First-principles data

We ran DFT (PBEsol) on AuSn₂ [R-3m] and found that its resistivity times mean free path, ρλ (in the basal plane) is 9.578 10⁻¹⁶ Ω m² and its resistivity times mean free path, ρλ (along c) is 11.75 10⁻¹⁶ Ω m².

We ran DFT (r2SCAN) on TiIr2Au [P4/mmm] (on the lattice of TiIr2Cu) and found that its resistivity times mean free path, ρλ (in the basal plane) is 9.528 10⁻¹⁶ Ω m² and its resistivity times mean free path, ρλ (along c) is 12.04 10⁻¹⁶ Ω m².

We ran DFT (r2SCAN) on ZrIrGe [P-6m2] and found that its resistivity times mean free path, ρλ (in the basal plane) is 16.07 10⁻¹⁶ Ω m² and its resistivity times mean free path, ρλ (along c) is 6.328 10⁻¹⁶ Ω m².

When BaSr₂Mg [P4/mmm] is calculated with DFT (r2SCAN), the resistivity times mean free path, ρλ (in the basal plane) is 26.04 10⁻¹⁶ Ω m² and the resistivity times mean free path, ρλ (along c) is 20.11 10⁻¹⁶ Ω m².

We ran DFT (PBEsol) on LaScPS [R3m] (on the lattice of LaYPS) and found that its resistivity times mean free path, ρλ (in the basal plane) is 18.16 10⁻¹⁶ Ω m² and its resistivity times mean free path, ρλ (along c) is 16.61 10⁻¹⁶ Ω m².

When RhIr [P-3m1] is calculated with DFT (PBEsol), the resistivity times mean free path, ρλ (in the basal plane) is 4.643 10⁻¹⁶ Ω m² and the resistivity times mean free path, ρλ (along c) is 2.845 10⁻¹⁶ Ω m².

When MoCu₃ [P4/mmm] is calculated with DFT (PBEsol), the resistivity times mean free path, ρλ (in the basal plane) is 6.639 10⁻¹⁶ Ω m² and the resistivity times mean free path, ρλ (along c) is 15.32 10⁻¹⁶ Ω m².

We ran optPBE-vdW on YCuP [P-6m2] and found that its resistivity times mean free path, ρλ (in the basal plane) is 15.39 10⁻¹⁶ Ω m² and its resistivity times mean free path, ρλ (along c) is 14.65 10⁻¹⁶ Ω m².

We ran DFT (PBEsol) on HfRuCoP₂ [I-4m2] and found that its resistivity times mean free path, ρλ (in the basal plane) is 15.95 10⁻¹⁶ Ω m², its resistivity times mean free path, ρλ (along c) is 8.439 10⁻¹⁶ Ω m², its Poisson's ratio (Hill average) is 0.321, its longitudinal speed of sound in a polycrystal is 5.973 km/s, its transverse speed of sound in a polycrystal is 3.064 km/s and its elastic Debye temperature is 431.7 K.

We ran DFT (r2SCAN) on LaTaAs2 [R-3m] and found that its resistivity times mean free path, ρλ (in the basal plane) is 21.28 10⁻¹⁶ Ω m² and its resistivity times mean free path, ρλ (along c) is 31.93 10⁻¹⁶ Ω m².

We ran DFT (r2SCAN) on molybdenum phosphide [P-6m2] (+1% biaxial strain in the (0001) plane) and found that its resistivity times mean free path, ρλ (in the basal plane) is 13.05 10⁻¹⁶ Ω m², its resistivity times mean free path, ρλ (along c) is 9.313 10⁻¹⁶ Ω m², its energy relative to the unstrained cell is 3.590 meV/atom and its mean in-plane stress, positive in tension is 3.863 GPa.

We ran DFT (PBEsol) on BaMg₂PtSi [I4mm] and found that its resistivity times mean free path, ρλ (in the basal plane) is 26.87 10⁻¹⁶ Ω m², its resistivity times mean free path, ρλ (along c) is 14.01 10⁻¹⁶ Ω m², its Poisson's ratio (Hill average) is 0.312, its longitudinal speed of sound in a polycrystal is 3.965 km/s, its transverse speed of sound in a polycrystal is 2.072 km/s and its elastic Debye temperature is 243.2 K.